{"formula": "the gas-phase dissociation ZnMe2(SMe2)⁻ (in loosely held pieces) → ZnMe(SMe2)⁻ (as loosely held pieces) + CH3", "xc": "ωB97M-V//ωB97X-D3(BJ)", "remark": "not checked against measurements; the ion is at best metastable; a dipole-bound anion wouldn't show in this basis", "E_diss at 0 K [eV]": 2.35}
{"formula": "gas-phase dissociation Ir(MeCp)(CO)2⁺ → Ir(CO)2⁺ + MeCp", "xc": "ωB97M-V//ωB97X-D3(BJ)", "remark": "not checked against measurements; a ground state's spin is unsure", "E_diss at 0 K [eV]": 5.31}
{"formula": "gas-phase dissociation Si(nBu)Cl2⁺ → SiCl2 + nBu⁺ (rearranged)", "xc": "ωB97M-V//ωB97X-D3(BJ)", "remark": "not checked against measurements", "E_diss at 0 K [eV]": 2.11}
{"formula": "Cl⁻ + Zn(OAc) dissociation channel of isolated ZnCl(OAc)⁻", "xc": "ωB97M-V//ωB97X-D3(BJ)", "remark": "not checked against measurements", "E_diss at 0 K [eV]": 1.69}
{"formula": "dissociation of gas-phase CHF2CHF2⁺ into CHF2CHF⁺ and F", "case": "parent molecule: 1,1,2,2-tetrafluoroethane", "xc": "ωB97M-V//ωB97X-D3(BJ)", "remark": "not checked against measurements", "E_diss at 0 K [eV]": 2.85}
{"formula": "reaction AlCl2Br⁺(g) → AlCl2(g) + Br⁺(g)", "xc": "ωB97M-V//ωB97X-D3(BJ)", "remark": "not checked against measurements", "E_diss at 0 K [eV]": 5.09}
{"formula": "gas-phase dissociation NiF(dmamp)⁻ → NiF⁻ + dmamp", "case": "dmamp: 1-dimethylamino-2-methyl-2-propoxo", "xc": "ωB97M-V//ωB97X-D3(BJ)", "remark": "not checked against measurements; a ground state's spin is unsure; an electronic state is unsure", "E_diss at 0 K [eV]": 3.94}
{"formula": "dissociation of gas-phase BH2(NCO)⁺ into BH(NCO)⁺ and H", "xc": "ωB97M-V//ωB97X-D3(BJ)", "remark": "not checked against measurements", "E_diss at 0 K [eV]": 0.65}
{"formula": "gas-phase dissociation Al(acac)2⁻ → Al(acac)⁻ + acac", "case": "acac: acetylacetonato", "xc": "ωB97M-V//ωB97X-D3(BJ)", "remark": "not checked against measurements; a ground state's spin is unsure; spin-contaminated", "E_diss at 0 K [eV]": 5.12}
{"formula": "the gas-phase dissociation AlMeEt⁺ → AlMe + C2H5⁺", "xc": "ωB97M-V//ωB97X-D3(BJ)", "remark": "not checked against measurements", "E_diss at 0 K [eV]": 3.56}
{"formula": "gas-phase dissociation AlMe(OH)⁺ → Al(OH)⁺ + CH3", "xc": "ωB97M-V//ωB97X-D3(BJ)", "remark": "not checked against measurements", "E_diss at 0 K [eV]": 3.88}
{"formula": "the gas-phase dissociation CHF2CHF2⁻ (in loosely held pieces) → CHF2CF2⁻ + H", "case": "parent molecule: 1,1,2,2-tetrafluoroethane", "xc": "ωB97M-V//ωB97X-D3(BJ)", "remark": "not checked against measurements; the ion is at best metastable", "E_diss at 0 K [eV]": 2.21}
{"formula": "gas-phase dissociation ZnCl(OPh)⁺ → ZnCl + OPh⁺", "xc": "ωB97M-V//ωB97X-D3(BJ)", "remark": "not checked against measurements", "E_diss at 0 K [eV]": 3.47}
{"formula": "the gas-phase dissociation TeH(OEt)⁻ → TeH⁻ + OEt", "xc": "ωB97M-V//ωB97X-D3(BJ)", "remark": "not checked against measurements; a structure keeps a stray imaginary mode", "E_diss at 0 K [eV]": 0.69}
{"formula": "the gas-phase dissociation SiOFBr⁺ → SiOF⁺ + Br", "xc": "ωB97M-V//ωB97X-D3(BJ)", "remark": "not checked against measurements", "E_diss at 0 K [eV]": 2.83}
{"formula": "the gas-phase dissociation HfCl3(OSiH3)⁺ → HfCl2(OSiH3) + Cl⁺", "xc": "ωB97M-V//ωB97X-D3(BJ)", "remark": "not checked against measurements", "E_diss at 0 K [eV]": 7.42}
{"formula": "dissociation of gas-phase ZrCl2⁺ into ZrCl⁺ and Cl", "xc": "ωB97M-V//ωB97X-D3(BJ)", "remark": "not checked against measurements", "E_diss at 0 K [eV]": 4.68}
{"formula": "the gas-phase dissociation HfCl3(OiPr)⁺ → HfCl2(OiPr) + Cl⁺", "xc": "ωB97M-V//ωB97X-D3(BJ)", "remark": "not checked against measurements", "E_diss at 0 K [eV]": 8.19}
{"formula": "reaction InHI2⁺(g) → InI2(g) + H⁺(g)", "xc": "ωB97M-V//ωB97X-D3(BJ)", "remark": "not checked against measurements", "E_diss at 0 K [eV]": 7.09}
{"formula": "dissociation of gas-phase CHF2OCH3⁺ into CHF2OCH2⁺ and H", "case": "parent molecule: difluoromethyl methyl ether", "xc": "ωB97M-V//ωB97X-D3(BJ)", "remark": "not checked against measurements", "E_diss at 0 K [eV]": 0.97}
{"formula": "reaction CHBr⁺(g) → CH(g) + Br⁺(g)", "xc": "ωB97M-V//ωB97X-D3(BJ)", "remark": "not checked against measurements", "E_diss at 0 K [eV]": 6.03}
{"formula": "dissociation of gas-phase MoS2⁺ into MoS⁺ and S", "xc": "ωB97M-V//ωB97X-D3(BJ)", "remark": "not checked against measurements", "E_diss at 0 K [eV]": 3.72}
{"formula": "the gas-phase dissociation WF3Cl3⁺ → WF2Cl3 + F⁺", "xc": "ωB97M-V//ωB97X-D3(BJ)", "remark": "not checked against measurements", "E_diss at 0 K [eV]": 10.58}
{"formula": "Cl⁻ + Ir(CO)3 dissociation channel of isolated IrCl(CO)3⁻", "xc": "ωB97M-V//ωB97X-D3(BJ)", "remark": "not checked against measurements", "E_diss at 0 K [eV]": 1.96}